Compound, System, Method, Remark, "Initial-state O 1s binding energy shift due to the defect, for a single atom 2.7 Å from the defect centre [eV]", "Initial-state O 1s binding energy shift due to the defect, for a single atom 3.0 Å from the defect centre [eV]", "Initial-state Si 2p binding energy shift due to the defect, for a single atom 3.2 Å from the defect centre [eV]", "Initial-state O 1s binding energy shift due to the defect, for a single atom 3.2 Å from the defect centre [eV]", "Initial-state Si 2p binding energy shift due to the defect, for a single atom 3.3 Å from the defect centre [eV]", "Initial-state O 1s binding energy shift due to the defect, for a single atom 3.4 Å from the defect centre [eV]"
SiO2 on the polar faces of 4H-SiC (model 4), "regular C-C bond with added NH (charge 0; 0.1 Å into the 4H-SiC from the interface at the Si face (0001) of 4H-SiC; nearest its centre are N at 0.9 Å, C at 0.9 Å and H at 1.2 Å) in a stack", PBEsol on HSE06 geometries, "atoms' shifts narrowly missed their lab check; one small model of the interface; a bond of the stack has broken; the named bond stays whole, and another breaks", 0.12, -0.10, -0.03, 0.03, -0.03, 0.03